Calculated properties

ZnV2Te4 (No. 141) was studied in r2SCAN+rVV10, where its Zn 3d PDOS at EF (states/eV/Zn atom) equals 0.003, its V 3d PDOS at EF (states/eV/V atom) equals 0.30, its Te 5s PDOS at EF (states/eV/Te atom) equals 0.002 and its Te 5p PDOS at EF (states/eV/Te atom) equals 0.11.
Pd3Ag2Sn (No. 65) was studied in r2SCAN, where its Pd 4d PDOS at EF (states/eV/Pd atom) equals 0.17, its Ag 4d PDOS at EF (states/eV/Ag atom) equals 0.050, its Sn 5s PDOS at EF (states/eV/Sn atom) equals 0.10 and its Sn 5p PDOS at EF (states/eV/Sn atom) equals 0.37.
Within r2SCAN, Y3InB (No. 221) is found to have an Y 4d PDOS at EF (states/eV/Y atom) of 0.85, an In 5s PDOS at EF (states/eV/In atom) of 0.007, an In 5p PDOS at EF (states/eV/In atom) of 0.89 and a B 2p PDOS at EF (states/eV/B atom) of 1.17.
Within r2SCAN, Y2Cu4InGe3 (No. 115) is found to have an Y 4d PDOS at EF (states/eV/Y atom) of 0.46, a Cu 3d PDOS at EF (states/eV/Cu atom) of 0.10, an In 5s PDOS at EF (states/eV/In atom) of 0.046, an In 5p PDOS at EF (states/eV/In atom) of 0.25, a Ge 4s PDOS at EF (states/eV/Ge atom) of 0.025 and a Ge 4p PDOS at EF (states/eV/Ge atom) of 0.32.
VRhPt2 (P4/mmm) was studied in r2SCAN, where its V 3d PDOS at EF (states/eV/V atom) equals 1.41, its Rh 4d PDOS at EF (states/eV/Rh atom) equals 1.02 and its Pt 5d PDOS at EF (states/eV/Pt atom) equals 0.64.
Y4AuCSb (Cmcm) was studied in r2SCAN, where its Y 4d PDOS at EF (states/eV/Y atom) equals 0.38, its Au 5d PDOS at EF (states/eV/Au atom) equals 0.046, its C 2p PDOS at EF (states/eV/C atom) equals 0.047, its Sb 5s PDOS at EF (states/eV/Sb atom) equals 0.003 and its Sb 5p PDOS at EF (states/eV/Sb atom) equals 0.059.
LaNi4Cu (No. 65) was studied in r2SCAN, where its La 5d PDOS at EF (states/eV/La atom) equals 0.30, its La 4f PDOS at EF (states/eV/La atom) equals 0.041, its Ni 3d PDOS at EF (states/eV/Ni atom) equals 0.81 and its Cu 3d PDOS at EF (states/eV/Cu atom) equals 0.18.
Within r2SCAN, Pd3AgAu4 (I4/mmm) is found to have a Pd 4d PDOS at EF (states/eV/Pd atom) of 0.44, an Ag 4d PDOS at EF (states/eV/Ag atom) of 0.039 and an Au 5d PDOS at EF (states/eV/Au atom) of 0.099.